With r²SCAN, we obtain for La₄Ge₂SSe [#65] a ΔE_f of -1.72 eV atom⁻¹.